orthorhombic Tl2CrNpO8 [#65]
functional: r2SCAN
energy offset ΔE to the next same-spin valence band: 0.45 eV

SrCeI4 [C2/c]
functional: r2SCAN+U
second-order elastic constant C46: -0.8 GPa

YInS3 [P21/m]
functional: r2SCAN+rVV10
second-order elastic constant C11: 52.4 GPa
second-order elastic constant C12: 19.0 GPa
second-order elastic constant C13: 32.9 GPa
second-order elastic constant C22: 80.1 GPa
second-order elastic constant C23: 28.7 GPa
second-order elastic constant C33: 70.4 GPa

hexagonal Ba3Fe2RhO9 [#186]
functional: HSE06
max abs(m) in Fe atomic spheres: 3.90 μ_B
max abs(m) in Rh atomic spheres: 1.26 μ_B
max abs(m) in O atomic spheres: 0.30 μ_B

monoclinic Zn2MnSbO6 [#11]
functional: r2SCAN+U
magnitude of the Mn spin magnetic moment with spin-orbit coupling: 3.37 μ_B

orthorhombic WRuB [#62]
functional: r2SCAN
electronic density of states N(E_F) with SO coupling: 0.44 per eV per atom
E_coh (SOC): 6.85 eV/atom

monoclinic Ba2PdPt [#11]
functional: r2SCAN
second-order elastic constant C11: 54.8 GPa
second-order elastic constant C12: 32.8 GPa
second-order elastic constant C13: 27.1 GPa
second-order elastic constant C22: 59.4 GPa
second-order elastic constant C23: 29.9 GPa
second-order elastic constant C33: 60.8 GPa

hexagonal Sr6PdSb2 [#189]
functional: r2SCAN+rVV10
formation energy: -0.80 eV/atom

orthorhombic Cs2KYAs2 [#72]
functional: r2SCAN+rVV10 shifted to the HSE06 gap
calculated offset of the absorption onset above the band gap: 0.09 eV
photon energy at which the direct absorption coefficient reaches 10 μm⁻¹: 2.55 eV
α at 589 nm (direct transitions only): 2.4 per μm
ideal solar cell efficiency for a 0.5 μm thick absorber with direct absorption only: 22.3 %

tetragonal Cs2Rb2OI2 [#139]
functional: r2SCAN+rVV10
atomic volume: 41.8 Å3/atom

TiCo3B2 [P6/mmm]
functional: r2SCAN
product of resistivity and electron mean free path along the least favourable axis: 27.3 ×10⁻¹⁶ Ω m²

monoclinic CoPdP2O7 [#5]
functional: r2SCAN+U
T_CW: -20 K

monoclinic MnPdBr6 [#12]
functional: r2SCAN+U+rVV10
formation energy: -0.58 eV/atom

trigonal Ag6Mo2O7ClF3 [#156]
functional: r2SCAN
Cl 3p PDOS per atom integrated over occupied states: 5.5
centre of gravity of the occupied Cl 3p states with respect to the top of the valence band: -3.61 eV
F 2p PDOS per atom integrated over occupied states: 5.7
centre of gravity of the occupied F 2p states with respect to the top of the valence band: -4.15 eV

tetragonal Mg3TaPt12 [#123]
functional: r2SCAN
ħω_p: 3.99 eV
Fermi velocity v_F (rms): 3.55 ×10⁵ m/s
product of resistivity and mean free path: 12.0 ×10⁻¹⁶ Ω m²
ω_p,min: 3.10 eV
largest principal value of ω_p: 4.37 eV
figure of merit ρλ along the optimal transport axis: 9.97 ×10⁻¹⁶ Ω m²

rhombohedral CaRh4O8 [#166]
functional: r2SCAN
mean Bader charge on calcium atoms: 1.64 e
mean Bader charge on rhodium atoms: 1.47 e
mean Bader charge on oxygen atoms: -0.94 e